Simulation summary

r2SCAN predicts that NiAl (nickel monoaluminide) [No. 221] ([111] tensile test at a constant confining pressure of 4 GPa, other stresses relaxed, stress and strain measured from the hydrostatically compressed state) (remark: past the first instability in r2SCAN) has a strain enthalpy (at 15% tensile strain) of 173.6 meV/atom, a strain enthalpy (at 17.5% tensile strain) of 218.4 meV/atom, a strain enthalpy (at 20% tensile strain) of 264.1 meV/atom, a strain enthalpy (at 22.5% tensile strain) of 310.3 meV/atom, a strain enthalpy (at 25% tensile strain) of 356.4 meV/atom and a strain enthalpy (at 27.5% tensile strain) of 402.1 meV/atom.
ωB97X-D3(BJ) gives gaseous RuCl(OH) (name: chloro(hydroxo)ruthenium) a Hirshfeld charge on the Ru atom of 0.56 e, a Hirshfeld charge on the Cl atom of -0.31 e, a Hirshfeld charge on the hydroxo ligand of -0.25 e, a Hirshfeld spin population on the Ru atom of 3.48, a Hirshfeld spin population on the Cl atom of 0.23 and a Hirshfeld spin population on the hydroxo ligand of 0.30.
ωB97M-V//ωB97X-D3(BJ) predicts that gas-phase elimination of an atomic hydrogen anion from SnH3⁻ to leave SnH2 (remark: not checked against measurements) has a dissociation energy at 0 K of 3.13 eV.
LC-ωPBE-D3(BJ)/SMD//B3LYP-D4 predicts that the aqueous oxidation of the In-P bond of In(OH)2(H2O)-PH2 (a cluster model of InP) by H2O2 (3 further explicit waters, etchant at 1 mol/L, an alternative to the lowest path found, multistep oxidation) (remark: this method missed its lab check; the metal has fewer neighbors than in many solids, so may react far more easily than its film; the metal may hold too few waters; ωB97M-V's barriers on metals are below measured ones) has a Gibbs energy barrier at 25 °C (largest rise from the reactants or any minimum reached first) of 152.8 kJ/mol.
r2SCAN on HSE06 geometries gives the complex formed by a nitrogen-for-oxygen substitution and a phosphorus-for-silicon substitution in alpha-quartz silicon(IV) oxide (charge -1, spin 1/2, about C1 symmetry, nucleus: O with 1 Si at 1.61 Å and 1 P at 1.65 Å, 1.65 Å from the atom with the most spin) (remark: this charge is never the stable one) a quadrupole coupling eQVzz/h of ¹⁷O of -7.25 MHz and a net spin on the atom (in its Voronoi cell) of 0.017 electrons.
ωB97X-D3(BJ) gives gaseous Rh(acac)(CO)⁻ (doublet, anion of: (acetylacetonato)(carbonyl)rhodium) a shortest Rh-O distance (center to ligand) of 2.161 Å, a longest Rh-O distance (center to ligand) of 2.330 Å, a Rh-C distance (center to ligand) of 1.792 Å, a smallest C-Rh-O angle of 107 degrees, a largest C-Rh-O angle of 171 degrees and a O-Rh-O angle of 83 degrees.
r2SCAN predicts that an O atom (bonded to 3 In and 1 Zn; 2.41 Å from the defect) at interstitial H (charge +1; as a hydroxyl; nearest metals In at 2.6 Å, In at 2.6 Å, Zn at 2.7 Å, Zn at 2.8 Å and Zn at 3.0 Å) in amorphous In-Zn oxide (In:Zn = 2:1) (remark: such values missed their lab check; a learned potential made the glass; includes a lasting rearrangement of the glass) has a quadrupole coupling C_Q of ¹⁷O of -1.88 MHz and a field-gradient asymmetry η of 0.27.
transition-state theory on r2SCAN+rVV10 gives H2 adsorbed on amorphous WO3 with 4.1 OH per nm² (a model of tungsten's native oxide), carrying the product of O-H* + Ru(EtCp)2 → O-Ru(EtCp)* + EtCpH (1.46 nm² cell, gas at 10 Pa) (remark: not checked against measurements; one patch of a glass that a learned potential made) a log10 of the equilibrium fractional coverage by the intact molecule, ignoring reactions (250 °C) of -6.9.
ωB97M-V/C-PCM//B3LYP-D4 gives the aqueous cleavage of the Ti-N bond of Ti(OOH)(OH)2-NHTi(OH)3 (a cluster model of titanium nitride in peroxide) by acid hydrolysis with H3O⁺ (microsolvated by 3 additional H2O, c(etchant) = 1 mol/L, bond hydrolysis) (remark: this method missed its lab check; includes the metal's uptake of water; the metal may hold too few waters; forms with a further bridge, which can be much lower, were left out) a Gibbs energy of the reactant complex relative to the separated reactants (25 °C) of -19.4 kJ/mol, a Gibbs energy of the transition state relative to the separated reactants (Ti-N breaks, 25 °C) of 23.2 kJ/mol and a Gibbs energy of the product complex relative to the separated reactants (25 °C) of -74.5 kJ/mol.
HSE06 ΔSCF predicts that an O atom (bonded to 2 Al at 1.75 to 1.84 Å and 1 In at 2.23 Å; 1.3 Å into the amorphous Al2O3 from the interface) in a stack of amorphous Al2O3/amorphous InGaZn4O7 heterostructure (remark: atoms' shifts narrowly missed their lab check; one small model of the interface; includes this model's interface dipole) has a core-level O 1s binding-energy shift (relative to the mean line inside the amorphous InGaZn4O7) of 0.20 eV.
r2SCAN+rVV10 predicts that the reaction SiH3Me → SiH2Me* + H* (SiH3Me = methylsilane) on bare Si0.5Ge0.5(100) in the p(2×2) buckled-dimer reconstruction (1.22 nm² supercell) (remark: this method missed its lab check on barriers; a lower path may exist; one random arrangement of the alloy) has an activation barrier (from the adsorbed state) of 0.44 eV and a transition-state energy (relative to the separated reactants) of -0.18 eV.
r2SCAN predicts that interstitial hydrogen in amorphous indium gallium zinc oxide (In:Ga:Zn = 3:1:2) (+1 charge state, Ga–OH–In hydroxyl, d(Ga–O) = 1.86 Å, d(In–O) = 2.11 Å, d(H···O) = 1.53 Å to the next O) (remark: a learned potential made the glass; this method's wavenumbers just missed their lab check) has a harmonic O-H stretch wavenumber of 2718 cm-1, a O-H bond length of 1.015 Å and a Bader charge of H of 0.63 e.
ωB97X-D3(BJ) gives gaseous MoO2I⁺ (singlet, cation of: iododioxomolybdenum) a Hirshfeld charge on the Mo atom of 1.17 e, a Hirshfeld charge on each O atom of -0.18 e and a Hirshfeld charge on the I atom of 0.20 e.
HSE06 gives a substitutional nitrogen impurity (N_O) in an amorphous oxide of Ga and Zn in the atomic ratio 1:5 (at an O site with original bond lengths of 1.82 and 1.84 Å (Ga–O) and 1.98 Å (Zn–O)) (remark: a learned potential made the glass; not checked against measurements, and a related check on crystals missed; one site in one model) a transition level above valence band (+1/-1) of 0.70 eV.
r2SCAN+rVV10 predicts that the reaction Cl(g) → Cl(surface) on Cl-adsorbed Ge(100) (θ = 12.5 Cl/nm², clean starting surface: p(2×2), buckled dimers) (1.28 nm² surface cell) (remark: this method missed its lab check on metals; a rebuilt layer, which a real surface needn't reach) has a mean reaction energy (from zero up to this coverage) of -3.11 eV.
PBEsol on rescaled r2SCAN geometries predicts that a free-standing 1.09 nm diameter [111] nanowire of PtAl [P213] (54 atoms per repeat, as Al27Pt27, 300 K, current along the wire) (remark: not checked against measurements; partly reconstructed from the ideal cut; the k-mesh may miscount a channel) has a ballistic conductance of 3.22 G₀, a ballistic conductance per cross-sectional area of 0.270 ×10¹⁵ S/m², a ratio to the bulk's ballistic conductance per area of 1.30 and a ratio to the bulk's conductivity (at the same constant relaxation time) of 0.449.